Computed values

AlAgSiTe4 (space group I-4), +2.4% uniaxial strain along [001]; HSE06; computed smallest valence-to-conduction band gap at the same k-point 2.413 eV; directionally averaged hole effective mass (harmonic mean) 0.332 m_e; strain energy Es 1.591 meV per atom; axial stress under uniaxial loading (tensile positive) 0.707 GPa
Mn5Te4 (space group I4/m), spins ferromagnetic; PBEsol (remark: doubtful: it relaxed to a cell whose proportions differ from the given one's by over 8%); volume per atom 18.3 A^3/atom
InAuGeS4 (space group I-4); PET-OMAD-S+D3(BJ) (machine-learned potential); VRH shear modulus G 13.77 GPa; VRH Young's modulus 37.23 GPa; elastic constant C11 56.10 GPa; elastic constant C12 27.04 GPa; elastic constant C13 38.80 GPa; elastic constant C33 61.96 GPa
AgLi5Se4 (space group C2/m); SevenNet-l3i5 (machine-learned potential); volume per atom 22.9 A^3/atom